First-principles data

According to r²SCAN, the (10-10) surface of Fe3RuTa2 (P63/mmc) (4.1-Å-thick slab) has a net magnetization of 1.3 μB/atom.
At the HSE06 level, GeMn2 (P63/mmc) shows a net magnetization of 2.2 μB/atom.
At the PBEsol level, the (1 1 0) surface of Co4Mn (I4/m) (11.6-Å-thick slab) (remark: doubtful) shows a net magnetization of 1.2 μB/atom.
At the r2SCAN+rVV10 level, the (0 1 0) surface of Co5Pt6W (Cmmm) (5.7-Å-thick slab) shows a net magnetization of 0.9 μB/atom.